Computed values

Ge vacancy near the SiO2/relaxed Si0.25Ge0.75(001) interface, 6.1 Å into the Si0.25Ge0.75 from interface 2, at a site bonded to 3 Ge + 1 Si
functional: DFT-r2SCAN
remark: one site in one model; not converged with the cell's size; the same calculation in HSE06 missed its lab check
effective Hubbard correlation energy U of the defect at charge +1: 0.41 eV
effective Hubbard correlation energy U of the defect at charge 0: 0.26 eV

interstitial O near the interface of amorphous ZrO2 on amorphous SiO2, 0.8 Å into the amorphous ZrO2 from interface 1, bonded to 2 O at charge +2, bonded to 3 Zr at charge -2
functional: DFT-HSE06
remark: one site in one model; the defect moves or rebonds away from this site; not converged with the cell's size; its depth differs with its charge; this method missed its lab check
effective Hubbard correlation energy U of the defect at charge +1: -0.49 eV
effective Hubbard correlation energy U of the defect at charge 0: 1.17 eV
effective Hubbard correlation energy U of the defect at charge -1: -1.09 eV

a Si vacancy near the interface of pseudomorphic Si0.5Ge0.5 on Si(001), 4.8 Å into the Si from interface 1, at a site bonded to 4 Si
functional: DFT-HSE06
remark: one site in one model; this method missed its lab check
effective Hubbard correlation energy U of the defect at charge 0: 0.57 eV
effective Hubbard correlation energy U of the defect at charge -1: 0.09 eV

V_Ga near the interface of HfO2 with the (0001) face of GaN, 3.5 Å into the GaN from interface 1, the Ga face, (0001), of GaN against HfO2, at a site bonded to 4 N
functional: DFT-r2SCAN
remark: one site in one model; a broken-symmetry spin state; the same calculation in HSE06 missed its lab check
effective Hubbard correlation energy U of the defect at charge -1: 0.66 eV

Si on C's site near the interface of SiO2 on 4H-SiC(1-100), 0.2 Å into the amorphous SiO2 from interface 2, at a site bonded to 1 O + 3 Si
functional: DFT-HSE06
remark: one site in one model; its depth differs with its charge; this method missed its lab check
effective Hubbard correlation energy U of the defect at charge +1: 0.47 eV
effective Hubbard correlation energy U of the defect at charge 0: 2.93 eV

interstitial H near the interface of amorphous SiO2 on β-Ga2O3(010), 0.6 Å into the amorphous SiO2 from interface 2, bonded to 1 O at charge +1, bonded to 1 Ga at charge -1
functional: DFT-HSE06
remark: one site in one model; this method missed its lab check
effective Hubbard correlation energy U of the defect at charge 0: -4.54 eV

phosphorus vacancy near the heterointerface of pseudomorphic In0.5Ga0.5P grown on GaAs(001), 3.5 Å into the In0.5Ga0.5P from interface 1, at a site bonded to 2 Ga + 2 In
functional: DFT-HSE06
remark: one site in one model; this method missed its lab check
effective Hubbard correlation energy U of the defect at charge 0: 0.02 eV

molybdenum vacancy near the interface of amorphous HfO2 on monolayer MoS2, 3.0 Å into the monolayer MoS2 from interface 1, at a site bonded to 6 S
functional: HSE06+D3(BJ)
remark: one site in one model; the carrier is trapped on other atoms nearby; not converged with the cell's size; this method missed its lab check
effective Hubbard correlation energy U of the defect at charge -2: 0.67 eV

interstitial O in the near-interface region of the Al2SiO5/GaN(0001) system, 1.3 Å into the amorphous Al2SiO5 from interface 2, the N face, (000-1), of GaN against Al2SiO5, bonded to 2 Al + 1 Si at charge +2, bonded to 3 Al at charge -2
functional: DFT-HSE06
remark: one site in one model; includes a wider rearrangement of the stack; the defect moves or rebonds away from this site; its depth differs with its charge; this method missed its lab check
effective Hubbard correlation energy U of the defect at charge -1: -2.06 eV

interstitial O2 molecule in a-InGaZnO of composition In:Ga:Zn = 2:1:1, at a site beside a void where it rests at charge 0 as a triplet O2 molecule, with O bonded to In at 2.56 Å, and O bonded to no metal
functional: DFT-r2SCAN
remark: a learned potential made the glass; not checked against measurements, and a related check on crystals missed; one site in one model
effective electron–electron correlation energy U: 0.17 eV

interstitial hydrogen near the interface between amorphous HfO2 and monolayer WSe2, 5.3 Å into the amorphous HfO2 from interface 1, bonded to 1 O at charge +1, bonded to 3 Hf at charge -1
functional: TASK
remark: one site in one model; its depth differs with its charge; the same calculation in HSE06 missed its lab check
effective Hubbard correlation energy U of the defect at charge 0: -3.72 eV

Zr substituting for Si near the interface of orthorhombic-phase Hf0.5Zr0.5O2(100) on amorphous SiO2, 1.1 Å into the amorphous SiO2 from interface 1, at a site bonded to 4 O
functional: HISS
remark: one site in one model; involves a charge at which the stack's own anions bond to each other; the same calculation in HSE06 missed its lab check
effective Hubbard correlation energy U of the defect at charge +1: -1.12 eV

a Si vacancy near the interface of Si4O5N2 on Si(001), 0.6 Å into the Si from interface 2, at a site bonded to 2 O + 2 Si
functional: TASK
remark: one site in one model; a nearby site is lower; a lower state of another sort isn't counted; the defect moves or rebonds away from this site; includes a wider rearrangement of the stack; the carrier is trapped on other atoms nearby; its rebonding leaves an atom further out short of a bond; the same calculation in HSE06 missed its lab check
effective Hubbard correlation energy U of the defect at charge 0: 2.44 eV

near-interface V_As in a pseudomorphic In0.5Al0.5As/In0.5Ga0.5As(001) heterostructure, 6.6 Å into the In0.5Ga0.5As from interface 1, at a site bonded to 2 Ga + 2 In
functional: DFT-HSE06
remark: one site in one model; the defect moves or rebonds away from this site; not converged with the cell's size; this method missed its lab check
effective Hubbard correlation energy U of the defect at charge -2: -0.18 eV

Si vacancy near the SiO2/Si(111) interface, 7.8 Å into the Si from interface 2, at a site bonded to 4 Si
functional: DFT-HSE06
remark: one site in one model; a nearby site is lower; a lower state of another sort isn't counted; this method missed its lab check
effective Hubbard correlation energy U of the defect at charge +1: 0.07 eV
effective Hubbard correlation energy U of the defect at charge 0: 0.83 eV
effective Hubbard correlation energy U of the defect at charge -1: 0.20 eV

vacant O site near the interface of orthorhombic-phase HfO2(100) on amorphous SiO2, 4.4 Å into the amorphous SiO2 from interface 1, at a site bonded to 2 Si
functional: DFT-HSE06
remark: one site in one model; not converged with the cell's size; this method missed its lab check
effective Hubbard correlation energy U of the defect at charge +1: -0.07 eV